Computed values

DFT-HSE06 run on lanthanum nickel silicide La2Ni3Si2 [C2/m], (110) surface, 10.4 Å film finished: density of states within about 0.2 eV of the Fermi level = 0.436 states/eV per atom
rVV10 run on HfTaS2Se2 [C2/m] finished: density of states within about 0.4 eV of the Fermi level = 0.397 states/eV per atom
DFT-HSE06 run on TiPdAu [I4mm], (110) surface, 9.4 Å film finished: work function = 4.64 eV
DFT-r2SCAN run on magnesium copper tin selenide MgCu2SnSe4 [P-42m], iodine atom occupying a selenium lattice site, 3.12% I finished: lattice constant a = 5.819 Å, lattice constant c = 5.744 Å, mean distance from the doped site to its 4 nearest neighbours = 2.844 Å, change in volume per atom = 1.324 %
DFT-r2SCAN run on scandium aluminum oxide Sc9Al3O2 [P-3m1] finished: density of states within about 0.4 eV of the Fermi level = 0.847 states/eV per atom
HISS+SOC run on Ba3Se2Po [P-3m1] finished: theoretical smallest direct gap = 2.234 eV
DFT-HSE06 run on Ti7Sn4 intermetallic [R-3m], (10-11) surface, 9.5 Å film finished: density of states within about 0.2 eV of the Fermi level = 0.633 states/eV per atom
HSE06+BSE run on Te2O3F2 [P-1] finished: binding energy of the lowest direct exciton = 0.847 eV, energy of the lowest bright exciton = 4.066 eV, refractive index at 589 nm with excitons = 2.127
DFT (LDA) run on NbNiAl2 [I-4m2], Cd substituting for Al (site 2 of 2), 25% Cd finished: density of states within about 0.4 eV of the Fermi level = 0.746 states/eV per atom
vdW-DF3-opt1 run on Li5PS [P4/mmm], neutral S vacancy, 56-atom cell finished: theoretical widest gap near the Fermi level = 1.296 eV, theoretical gap between filled and empty levels = 1.296 eV
PET-OMat-S (machine-learned potential) run on Ga4Al2BP7 [R3m], tin atom occupying a gallium lattice site (site 4 of 4), 1 in 16 finished: substitution energy = 1.08 eV
SCAN+rVV10 run on Hf3Zr2C3N2 [Cm], H substituting for C (site 1 of 3), 1 in 9 finished: density of states within about 0.4 eV of the Fermi level = 0.215 states/eV per atom
DFT-r2SCAN run on indium selenide InSe [Pmmn], lead atom occupying an indium lattice site (6-fold site), 1 in 12 finished: substitution energy = 0.05 eV
DFT-PBEsol run on CaTi2In4 intermetallic [I4/mmm] finished: elastic Debye temperature = 306.9 K
DFT-r2SCAN run on vanadium niobium tantalum oxide VNb2TaO8 [Imm2] (remark: not the ground state) finished: volume = 11.5 Å³/atom
PET-OMat-S (machine-learned potential) run on Nb2CuAl3 [P63/mmc] finished: elastic constant C44 = 91.12 GPa, Poisson's ratio (Hill average) = 0.217